Simulation summary

L12 CrPt3
functional: r2SCAN
bulk modulus B: 237 GPa

Zr2Nb2Au in I4/mmm
functional: r2SCAN
bulk modulus B: 142 GPa

Y4ScAu5 in P4/mmm
functional: r2SCAN
bulk modulus B: 98 GPa

Sc2Pd2In in P4/mbm
functional: r2SCAN
bulk modulus B: 109 GPa

Ti2CrGa in P4/mmm
functional: r2SCAN
bulk modulus B: 139 GPa

Nb4GeB in P4/mcc
functional: r2SCAN
bulk modulus B: 206 GPa

Y3IrIn3Ge2 in P-62m
functional: r2SCAN
bulk modulus B: 92 GPa

La2YGa in Cmcm
functional: r2SCAN
bulk modulus B: 33 GPa

KSrHgBi in F-43m
functional: r2SCAN+rVV10
bulk modulus B: 27 GPa

Zr2BN in Cmcm
functional: r2SCAN
bulk modulus B: 211 GPa

Pd7In in Fm-3m
functional: r2SCAN
bulk modulus B: 174 GPa

Ba6Pt2Ag in R3
functional: r2SCAN
bulk modulus B: 17 GPa

Y3GaS2 in Immm
functional: r2SCAN
bulk modulus B: 81 GPa

SrRh2GaGe in P4/nmm
functional: r2SCAN
bulk modulus B: 115 GPa

Pd4Ga3Ge in R3
functional: r2SCAN
bulk modulus B: 141 GPa

HfZr5C4 in C2/m
functional: r2SCAN
bulk modulus B: 164 GPa

Ba2YAlS5 in Cmc2_1
functional: r2SCAN+rVV10
bulk modulus B: 47 GPa

Tb3FeB7 in Cmcm
functional: r2SCAN
bulk modulus B: 169 GPa

Zn4MnS5 in P3m1
functional: r2SCAN
bulk modulus B: 74 GPa

bodieite (Bi2(SO4)(TeO3)2)
functional: r2SCAN
bulk modulus B: 40 GPa

ScTiP in P4/nmm
functional: r2SCAN
bulk modulus B: 126 GPa

Nd2Cu(SO4)2(TeO3)2 in P-1
functional: r2SCAN
bulk modulus B: 52 GPa

Ni2AuIn2 in P4/mbm
functional: r2SCAN
bulk modulus B: 123 GPa

Ho4O4(BO3)Cl in P21/c
functional: r2SCAN
bulk modulus B: 125 GPa